DFT results

At the r2SCAN level, Sc2Mg2PtAuZn2 (P-4m2) shows an ω_p of 5.34 eV, an rms Fermi velocity ⟨v_F²⟩^(1/2) of 6.12 ×10⁵ m/s, an electrical resistivity times electron MFP of 11.1 ×10⁻¹⁶ Ω m², a minimum plasma energy ħω_p of 5.29 eV, a maximum plasma frequency of 5.37 eV and a product of bulk resistivity and mean free path (ρ_0λ) along the optimal axis of 11.0 ×10⁻¹⁶ Ω m².
At the r2SCAN level, LaCu2P2 (P-3m1) shows an ω_p of 4.13 eV, an rms Fermi velocity ⟨v_F²⟩^(1/2) of 4.52 ×10⁵ m/s, an electrical resistivity times electron MFP of 13.9 ×10⁻¹⁶ Ω m², a minimum plasma energy ħω_p of 3.99 eV, a maximum plasma frequency of 4.20 eV and a product of bulk resistivity and mean free path (ρ_0λ) along the optimal axis of 13.8 ×10⁻¹⁶ Ω m².